Within r²SCAN, the bound S–vacancy pair, with the vacancy on the Ti site, in titanium trialuminide (I4/mmm, #139) (S coordinated by 3 Ti and 9 Al, one Al displaced from its lattice site onto the Ti sublattice) is found to have a nearest S–Ti separation of 2.38 Å, a nearest S–Al separation of 2.87 Å and a distance from S to the nearest ideal Al lattice site (vacant) of 0.21 Å.